r2SCAN+rVV10 gives EuAg7ZnIn7Te12Se4 (P1, #1) a density of 5.94 g/cm3, a formation energy with respect to competing phases of 57 meV per atom and a cohesive energy of the solid of 3.13 eV per atom.
r2SCAN+rVV10 predicts that Pt2AgAu3 (Cmcm, #63) has a mean atomic volume of 16.4 Å^3/atom.